Relaxed structures from a DFT study of the ligand transfer Cl* + HCOOH → HCOO* + HCl, which hands HCOO to a top Ga atom (originally bonded to 3 N and 2 Cl) on GaN(0001), with three Cl for every four top Ga atoms

They can include metastable forms and reference structures, such as a clean host or a free molecule. Learned potentials proposed many of the starting structures, and made any amorphous part.

A slab (CCl9Ga48H11N48O2), relaxed in r2SCAN+rVV10 with the first 57 atoms held:
119
Lattice="11.0056 0 0 -5.5028 9.5311 0 0 0 27.5" pbc="T T F"
H 1.829 0.009 6
H -0.906 1.589 6
H 1.829 3.167 6
H 7.332 3.187 6
H 4.597 4.766 6
H 7.332 6.345 6
H 1.829 6.364 6
H -0.906 7.943 6
H 1.829 9.522 6
N 7.339 0.003 7.02
N 4.586 1.589 6.954
N 10.085 1.589 7.02
N 1.836 3.18 7.02
N 7.339 3.174 7.02
N -0.917 4.766 6.954
N 4.582 4.766 7.02
N -3.667 6.357 7.02
N 1.836 6.351 7.02
N -0.921 7.943 7.02
N 4.586 7.943 6.954
N -3.667 9.528 7.02
Ga 3.708 0.068 7.603
Ga 0.917 1.589 7.639
Ga 6.341 1.589 7.603
Ga 3.708 3.109 7.603
Ga -1.795 3.245 7.603
Ga 0.838 4.766 7.603
Ga 6.42 4.766 7.639
Ga -1.795 6.286 7.603
Ga 3.708 6.422 7.603
Ga 0.917 7.943 7.639
Ga 6.341 7.943 7.603
Ga 3.708 9.463 7.603
N 3.668 0 9.56
N 9.171 0 9.56
N 0.917 1.589 9.56
N 6.42 1.589 9.56
N -1.834 3.177 9.56
N 3.668 3.177 9.56
N 0.917 4.766 9.56
N 6.42 4.766 9.56
N -1.834 6.354 9.56
N 3.668 6.354 9.56
N -4.586 7.943 9.56
N 0.917 7.943 9.56
Ga 1.834 0 10.198
Ga 7.337 0 10.198
Ga -0.917 1.589 10.198
Ga 4.586 1.589 10.198
Ga 1.834 3.177 10.198
Ga 7.337 3.177 10.198
Ga -0.917 4.766 10.198
Ga 4.586 4.766 10.198
Ga -3.669 6.354 10.198
Ga 1.834 6.354 10.198
Ga -0.917 7.943 10.198
Ga 4.586 7.943 10.198
N 1.839 0.002 12.13
N 10.084 1.593 12.113
N 1.846 3.171 12.129
N 7.309 3.178 12.125
N -0.905 4.767 12.142
N -3.65 6.338 12.142
N 4.591 7.948 12.15
N 1.827 9.519 12.141
N 4.582 1.58 12.152
N 4.578 4.787 12.152
N 1.84 6.362 12.156
N -0.924 7.939 12.164
Ga 0.91 1.589 12.746
Ga 9.149 3.179 12.731
Ga 9.168 0.015 12.767
Ga 6.419 1.579 12.789
Ga 3.68 3.182 12.786
Ga 0.937 4.755 12.782
Ga 6.412 4.768 12.801
Ga -1.822 6.339 12.827
Ga 3.669 6.377 12.831
Ga -4.564 7.934 12.762
Ga 0.908 7.938 12.823
Ga -1.844 9.528 12.819
N 9.116 3.173 14.639
N 9.171 0.056 14.706
N 0.889 1.598 14.663
N 6.412 1.569 14.731
N 3.69 3.196 14.73
N 0.967 4.731 14.723
N 6.406 4.768 14.736
N -4.531 7.931 14.684
N 3.632 0.001 14.795
N -1.798 6.3 14.808
N 3.682 6.428 14.826
N 0.9 7.939 14.772
Ga -0.912 1.655 15.33
Ga -0.875 4.672 15.332
Ga 4.651 8.04 15.33
Ga 1.771 0.038 15.387
Ga 4.573 1.599 15.364
Ga 1.856 3.127 15.374
Ga 7.315 3.175 15.37
Ga 4.592 4.792 15.423
Ga 7.344 6.335 15.414
Ga 1.82 6.351 15.448
Ga 1.838 9.526 15.387
Ga -0.928 7.933 15.462
O 5.176 1.253 17.148
Cl -0.476 3.311 17.174
Cl 5.508 9.242 17.162
Cl 2.333 1.914 17.264
Cl 7.451 3.139 17.53
Cl 1.45 5.988 17.544
Cl 7.139 6.435 17.547
Cl 2.328 9.206 17.511
Cl 4.395 4.677 17.568
Cl -1.127 8.018 17.611
C 5.099 1.589 18.338
H 4.525 2.446 18.678
H 6.234 0.213 18.845
O 5.692 0.926 19.266

A slab (CCl9Ga48H11N48O2), relaxed in r2SCAN+rVV10 with the first 57 atoms held:
119
Lattice="11.0056 0 0 -5.5028 9.5311 0 0 0 27.5" pbc="T T F"
H 1.829 0.009 6
H -0.906 1.589 6
H 1.829 3.167 6
H 7.332 3.187 6
H 4.597 4.766 6
H 7.332 6.345 6
H 1.829 6.364 6
H -0.906 7.943 6
H 1.829 9.522 6
N 7.339 0.003 7.02
N 4.586 1.589 6.954
N 10.085 1.589 7.02
N 1.836 3.18 7.02
N 7.339 3.174 7.02
N -0.917 4.766 6.954
N 4.582 4.766 7.02
N -3.667 6.357 7.02
N 1.836 6.351 7.02
N -0.921 7.943 7.02
N 4.586 7.943 6.954
N -3.667 9.528 7.02
Ga 3.708 0.068 7.603
Ga 0.917 1.589 7.639
Ga 6.341 1.589 7.603
Ga 3.708 3.109 7.603
Ga -1.795 3.245 7.603
Ga 0.838 4.766 7.603
Ga 6.42 4.766 7.639
Ga -1.795 6.286 7.603
Ga 3.708 6.422 7.603
Ga 0.917 7.943 7.639
Ga 6.341 7.943 7.603
Ga 3.708 9.463 7.603
N 3.668 0 9.56
N 9.171 0 9.56
N 0.917 1.589 9.56
N 6.42 1.589 9.56
N -1.834 3.177 9.56
N 3.668 3.177 9.56
N 0.917 4.766 9.56
N 6.42 4.766 9.56
N -1.834 6.354 9.56
N 3.668 6.354 9.56
N -4.586 7.943 9.56
N 0.917 7.943 9.56
Ga 1.834 0 10.198
Ga 7.337 0 10.198
Ga -0.917 1.589 10.198
Ga 4.586 1.589 10.198
Ga 1.834 3.177 10.198
Ga 7.337 3.177 10.198
Ga -0.917 4.766 10.198
Ga 4.586 4.766 10.198
Ga -3.669 6.354 10.198
Ga 1.834 6.354 10.198
Ga -0.917 7.943 10.198
Ga 4.586 7.943 10.198
N 7.325 0.009 12.13
N 1.828 3.164 12.138
N 4.601 4.743 12.125
N -0.916 4.772 12.149
N 1.84 6.353 12.112
N 7.314 6.362 12.143
N -0.917 7.948 12.13
N 4.58 7.955 12.143
N -0.913 1.596 12.157
N 4.581 1.581 12.152
N 7.36 3.18 12.154
N -3.668 9.521 12.164
Ga 3.679 6.336 12.732
Ga 0.921 7.937 12.748
Ga 9.152 0.012 12.785
Ga 0.92 1.578 12.822
Ga 6.418 1.601 12.788
Ga -1.813 3.187 12.831
Ga 3.66 3.173 12.789
Ga 0.932 4.77 12.765
Ga 6.428 4.76 12.8
Ga -1.851 6.368 12.763
Ga 6.399 7.944 12.829
Ga -1.831 9.52 12.816
N 3.687 6.305 14.639
N 9.113 0.026 14.726
N 6.42 1.62 14.738
N 3.654 3.164 14.729
N 0.964 4.792 14.698
N 6.432 4.754 14.737
N -1.869 6.394 14.685
N 0.939 7.924 14.664
N 0.926 1.57 14.768
N -1.777 3.222 14.83
N 6.353 7.943 14.813
N -1.814 9.499 14.791
Ga -0.86 4.87 15.33
Ga 1.883 6.388 15.338
Ga 4.479 7.931 15.339
Ga -0.905 1.57 15.447
Ga 4.586 1.588 15.356
Ga 1.826 3.181 15.397
Ga 7.356 3.195 15.41
Ga 4.592 4.748 15.364
Ga 7.321 6.35 15.417
Ga -0.853 7.907 15.386
Ga 1.777 9.524 15.377
Ga -3.671 9.516 15.458
O 4.095 1.946 17.169
Cl -0.217 6.22 17.155
Cl 3.111 7.585 17.181
Cl 0.514 9.35 17.273
Cl 10.033 1.033 17.538
Cl 1.38 3.434 17.511
Cl 4.561 4.856 17.519
Cl -3.443 6.184 17.545
Cl 7.477 2.955 17.582
Cl -3.448 9.332 17.598
C 4.052 1.98 18.403
H 5.866 2.4 18.631
H 3.106 1.824 18.918
O 5.052 2.201 19.173

A slab (CCl8Ga48H10N48O2), relaxed in r2SCAN+rVV10 with the first 57 atoms held:
117
Lattice="11.0056 0 0 -5.5028 9.5311 0 0 0 27.5" pbc="T T F"
H 1.829 0.009 6
H -0.906 1.589 6
H 1.829 3.167 6
H 7.332 3.187 6
H 4.597 4.766 6
H 7.332 6.345 6
H 1.829 6.364 6
H -0.906 7.943 6
H 1.829 9.522 6
N 7.339 0.003 7.02
N 4.586 1.589 6.954
N 10.085 1.589 7.02
N 1.836 3.18 7.02
N 7.339 3.174 7.02
N -0.917 4.766 6.954
N 4.582 4.766 7.02
N -3.667 6.357 7.02
N 1.836 6.351 7.02
N -0.921 7.943 7.02
N 4.586 7.943 6.954
N -3.667 9.528 7.02
Ga 3.708 0.068 7.603
Ga 0.917 1.589 7.639
Ga 6.341 1.589 7.603
Ga 3.708 3.109 7.603
Ga -1.795 3.245 7.603
Ga 0.838 4.766 7.603
Ga 6.42 4.766 7.639
Ga -1.795 6.286 7.603
Ga 3.708 6.422 7.603
Ga 0.917 7.943 7.639
Ga 6.341 7.943 7.603
Ga 3.708 9.463 7.603
N 3.668 0 9.56
N 9.171 0 9.56
N 0.917 1.589 9.56
N 6.42 1.589 9.56
N -1.834 3.177 9.56
N 3.668 3.177 9.56
N 0.917 4.766 9.56
N 6.42 4.766 9.56
N -1.834 6.354 9.56
N 3.668 6.354 9.56
N -4.586 7.943 9.56
N 0.917 7.943 9.56
Ga 1.834 0 10.198
Ga 7.337 0 10.198
Ga -0.917 1.589 10.198
Ga 4.586 1.589 10.198
Ga 1.834 3.177 10.198
Ga 7.337 3.177 10.198
Ga -0.917 4.766 10.198
Ga 4.586 4.766 10.198
Ga -3.669 6.354 10.198
Ga 1.834 6.354 10.198
Ga -0.917 7.943 10.198
Ga 4.586 7.943 10.198
N 1.825 0.001 12.143
N -0.888 1.615 12.148
N 4.583 1.595 12.144
N 7.338 3.139 12.144
N 1.847 3.172 12.141
N 4.61 4.78 12.121
N 1.826 6.324 12.134
N -3.673 6.363 12.142
N -0.908 7.943 12.149
N 4.568 7.961 12.128
N 1.826 9.513 12.145
N -0.943 4.781 12.156
Ga 3.668 6.359 12.744
Ga 3.663 0.004 12.779
Ga 9.172 0.037 12.764
Ga 0.946 1.597 12.834
Ga 6.405 1.555 12.819
Ga 3.687 3.204 12.775
Ga 9.167 3.182 12.815
Ga 0.894 4.733 12.795
Ga 6.448 4.746 12.755
Ga -1.85 6.378 12.818
Ga 0.93 7.909 12.791
Ga 6.393 7.95 12.779
N 3.655 0.005 14.705
N 9.166 0.082 14.687
N 3.751 3.265 14.706
N 0.868 4.685 14.729
N 6.489 4.725 14.674
N 3.672 6.367 14.675
N 0.95 7.837 14.743
N 6.335 7.957 14.725
N 6.386 1.497 14.796
N 0.991 1.606 14.799
N 9.153 3.188 14.769
N -1.889 6.423 14.801
Ga 4.67 4.848 15.31
Ga 1.863 6.227 15.343
Ga 4.492 7.985 15.336
Ga -0.876 1.628 15.404
Ga 4.523 1.594 15.406
Ga 7.322 3.116 15.398
Ga -0.957 4.788 15.423
Ga 7.248 6.375 15.372
Ga -0.896 7.993 15.386
Ga 1.845 9.431 15.414
Ga -3.661 9.502 15.411
Ga 1.962 3.178 15.497
O 3.235 2.003 16.837
Cl 2.323 4.984 17.244
Cl 5.673 5.941 17.189
Cl 3.129 8.32 17.227
Cl -0.138 8.942 17.307
Cl -3.496 8.678 17.447
Cl -0.609 1.722 17.538
Cl 6.911 2.836 17.523
Cl -1.176 5.217 17.54
C 3.247 1.951 18.195
H 4.16 1.48 18.585
O 2.361 2.391 18.86

A slab (CCl9Ga48H11N48O2), relaxed in r2SCAN+rVV10 with the first 57 atoms held:
119
Lattice="11.0056 0 0 -5.5028 9.5311 0 0 0 27.5" pbc="T T F"
H 1.829 0.009 6
H -0.906 1.589 6
H 1.829 3.167 6
H 7.332 3.187 6
H 4.597 4.766 6
H 7.332 6.345 6
H 1.829 6.364 6
H -0.906 7.943 6
H 1.829 9.522 6
N 7.339 0.003 7.02
N 4.586 1.589 6.954
N 10.085 1.589 7.02
N 1.836 3.18 7.02
N 7.339 3.174 7.02
N -0.917 4.766 6.954
N 4.582 4.766 7.02
N -3.667 6.357 7.02
N 1.836 6.351 7.02
N -0.921 7.943 7.02
N 4.586 7.943 6.954
N -3.667 9.528 7.02
Ga 3.708 0.068 7.603
Ga 0.917 1.589 7.639
Ga 6.341 1.589 7.603
Ga 3.708 3.109 7.603
Ga -1.795 3.245 7.603
Ga 0.838 4.766 7.603
Ga 6.42 4.766 7.639
Ga -1.795 6.286 7.603
Ga 3.708 6.422 7.603
Ga 0.917 7.943 7.639
Ga 6.341 7.943 7.603
Ga 3.708 9.463 7.603
N 3.668 0 9.56
N 9.171 0 9.56
N 0.917 1.589 9.56
N 6.42 1.589 9.56
N -1.834 3.177 9.56
N 3.668 3.177 9.56
N 0.917 4.766 9.56
N 6.42 4.766 9.56
N -1.834 6.354 9.56
N 3.668 6.354 9.56
N -4.586 7.943 9.56
N 0.917 7.943 9.56
Ga 1.834 0 10.198
Ga 7.337 0 10.198
Ga -0.917 1.589 10.198
Ga 4.586 1.589 10.198
Ga 1.834 3.177 10.198
Ga 7.337 3.177 10.198
Ga -0.917 4.766 10.198
Ga 4.586 4.766 10.198
Ga -3.669 6.354 10.198
Ga 1.834 6.354 10.198
Ga -0.917 7.943 10.198
Ga 4.586 7.943 10.198
N 7.333 0.003 12.13
N -0.912 1.613 12.142
N 1.847 3.153 12.125
N -0.925 4.776 12.142
N 4.6 4.765 12.14
N 1.832 6.348 12.113
N 4.578 7.944 12.15
N -0.918 7.956 12.129
N 4.595 1.589 12.152
N 7.344 3.173 12.164
N 7.327 6.355 12.156
N -3.683 9.514 12.152
Ga 0.927 4.745 12.731
Ga 0.92 7.936 12.746
Ga 3.659 0.007 12.786
Ga 9.168 0.023 12.763
Ga 0.919 1.58 12.802
Ga 6.428 1.582 12.82
Ga -1.827 3.195 12.826
Ga 3.677 3.181 12.79
Ga 6.429 4.76 12.823
Ga 3.657 6.343 12.767
Ga -1.836 6.376 12.782
Ga 6.4 7.931 12.831
N 0.949 4.72 14.639
N 3.642 0.009 14.73
N 9.154 0.053 14.685
N 0.922 1.575 14.736
N 3.689 3.18 14.731
N 3.62 6.326 14.707
N -1.829 6.414 14.723
N 0.924 7.914 14.663
N 6.438 1.557 14.795
N -1.805 3.236 14.808
N 6.432 4.753 14.772
N 6.35 7.918 14.826
Ga -0.857 4.849 15.331
Ga 1.774 6.325 15.331
Ga 4.469 7.95 15.328
Ga -0.904 1.603 15.415
Ga 4.583 1.572 15.364
Ga 1.847 3.159 15.37
Ga 4.588 4.771 15.387
Ga -3.659 6.343 15.448
Ga -0.885 7.986 15.373
Ga -3.694 9.523 15.422
Ga 1.832 9.457 15.39
Ga 7.351 3.172 15.461
O 4.582 2.269 17.147
Cl 0.122 5.877 17.174
Cl 2.999 8.092 17.163
Cl -0.069 9.01 17.263
Cl 10.116 1.379 17.547
Cl 1.81 3.297 17.53
Cl 4.62 5.356 17.511
Cl -3.16 6.207 17.545
Cl 7.377 2.961 17.612
Cl -3.499 9.412 17.568
C 4.325 2.037 18.337
H 3.861 1.115 18.675
H 4.966 3.7 18.845
O 4.611 2.878 19.266
